DFT results

* MoSi₂ (I4/mmm), W_Mo: r²SCAN (remark: not checked against measurements; may not be converged with the cell's size) heat of solution of tungsten (references: bulk W and bulk Mo) 0.47 eV
* RuAl (Pm3̄m), one Cl atom captured by the Ru monovacancy, Cl coordination: 8 Al + 3 Ru, vacancy E_f included, Cl ref.: HCl with H₂ evolved, Ru ref.: pure element: r²SCAN+rVV10 on rescaled r²SCAN geometries (remark: not checked against measurements) E_sol (no ZPE) 3.72 eV, E_sol incl. r2SCAN ZPE 3.70 eV